Computed values

PtNi2Cu3 (space group P-6m2, No. 187)
functional: HSE06
enthalpy of formation: 0.07 eV per atom

ordered Zr0.75Ti0.25TaSi (space group Amm2, No. 38)
functional: r2SCAN+SOC
enthalpy of formation: -0.70 eV per atom

TiV2Ru (space group Immm, No. 71)
functional: HSE06
enthalpy of formation: -0.50 eV per atom

Y3Sc2InN6 (space group P2/m, No. 10)
functional: r2SCAN
enthalpy of formation: -1.64 eV per atom

YCuSe2 (space group R-3m, No. 166)
functional: PBEsol
enthalpy of formation: -1.06 eV per atom

LiLuTe2 (space group P3m1, No. 156)
functional: PBEsol
enthalpy of formation: -1.20 eV per atom

VAu5 (space group P4/mmm, No. 123)
functional: TM
remark: not the ground state; doubtful
enthalpy of formation: 0.01 eV per atom

Mg2HgCd3S3Te3 (space group P31m)
functional: r2SCAN
enthalpy of formation: -0.77 eV per atom

Al2AuZn3 (space group R-3m, No. 166)
functional: PBEsol
enthalpy of formation: 0.01 eV per atom

Ta6Te3S (space group Amm2)
functional: r2SCAN
remark: doubtful: it includes the strain energy of another functional's geometry
enthalpy of formation: -0.38 eV per atom

La2Al2S (space group R-3m)
functional: HSE06
enthalpy of formation: -1.28 eV per atom

Cu4HgO5 (space group I4/m, No. 87)
functional: MACE-MPA-0 (machine-learned potential)
enthalpy of formation: -0.44 eV per atom

ordered CsMg2Se1.5S0.5 (space group Amm2, No. 38)
functional: HSE06
enthalpy of formation: -1.04 eV per atom

CsAsTe2 (space group R3m, No. 160)
functional: TPSS
enthalpy of formation: -0.40 eV per atom

MgAgPtZn (space group F-43m)
functional: LDA
enthalpy of formation: -0.45 eV per atom

Ca3MgN (space group Pm-3m)
functional: PBEsol
enthalpy of formation: -0.49 eV per atom

Na2Al2S3Te (space group C2)
functional: PBEsol
enthalpy of formation: -1.06 eV per atom

BaSr2Zn (space group I4/mmm)
functional: r2SCAN+SOC
enthalpy of formation: -0.09 eV per atom

Mg2C3 (space group C2/m)
functional: RPA@r2SCAN
remark: doubtful: it includes the strain energy of another functional's geometry
enthalpy of formation: 0.08 eV per atom
experiment: Mg2C3 (hexagonal): formation enthalpy = 79.5 kJ/mol (298.15 K)

Ba2MgAlBO6 (space group R3m, No. 160)
functional: PBEsol
enthalpy of formation: -2.74 eV per atom

ordered ZrS0.5Se0.5Te (space group Imm2, No. 44)
functional: LDA
enthalpy of formation: -1.01 eV per atom

LaYPd2 (space group Amm2, No. 38)
functional: r2SCAN
enthalpy of formation: -0.89 eV per atom

Ti2MoRu9 (space group P-3m1, No. 164)
functional: HSE06
enthalpy of formation: -0.16 eV per atom

In7Zn2 (space group P-31m, No. 162)
functional: PBEsol
enthalpy of formation: 0.07 eV per atom

ordered Mg0.5Zn0.5ZrRh (space group Imma, No. 74)
functional: HSE06
enthalpy of formation: -0.64 eV per atom

Ti4Ni4In2SbP (space group I-4)
functional: LDA
remark: doubtful: it includes the strain energy of another functional's geometry
enthalpy of formation: -0.57 eV per atom

MgCd3S2Se2 (space group R3m)
functional: HSE06
enthalpy of formation: -0.94 eV per atom

BeZn4S4Te (space group R3m, No. 160)
functional: HSE06
enthalpy of formation: -0.84 eV per atom

NbVB2 (space group Pmc21)
functional: r2SCAN
enthalpy of formation: -0.83 eV per atom

ordered Ga1.5Al0.5AsBi (space group Pmm2, No. 25)
functional: r2SCAN
enthalpy of formation: -0.19 eV per atom

ZrScFePd (space group I4/mmm, No. 139)
functional: vdW-DF-cx
remark: doubtful: it includes the strain energy of another functional's geometry
enthalpy of formation: -0.51 eV per atom

AgNaSn2I6 (space group R3, No. 146)
functional: WC
enthalpy of formation: -0.92 eV per atom